{"formula": "Ce-doped anatase TiO2 (1 Ce replacing Ti per 16 f.u.)", "case": "stress-free, space group C2", "xc": "r²SCAN+rVV10", "remark": "not checked against measurements", "mean titanium–ligand distance [angstrom]": 1.948, "minimum first-shell bond length R_min of Ti [angstrom]": 1.846, "effective coordination number (ECN) of titanium": 5.9, "maximum atomic displacement of Ti relative to its ideal position [angstrom]": 0.18, "mean cerium–ligand distance [angstrom]": 2.164, "minimum first-shell bond length R_min of Ce [angstrom]": 2.135}